First-principles data

formula	system	functional	remark	initial-state contribution to the Zn 1s binding energy shift from the average over Zn atoms in the defect-free film [eV]	initial-state contribution to the Zn 1s binding energy shift, referenced to the same atom with no defect present [eV]
melt-quenched amorphous InGaZnO₄ (quench rate 3 K/ps)	Zn atom (bonded to 4 O; 2.89 Å from the defect) at an O vacancy holding one H (charge -1; as H on metal; the missing O was bonded to 3 In; nearest metals In at 1.9 Å, In at 1.9 Å, In at 2.0 Å, Zn at 2.9 Å and Ga at 3.5 Å)	DFT (r2SCAN)	not checked against measurements; a learned potential made the glass; metals trap two of the electrons, and in HSE06 such forms are almost never as stable as charge +1; includes a lasting rearrangement of the glass; without the cell's charged background, about 0.2 eV higher per unit of positive charge; with the core hole its sign may differ	-0.44	0.19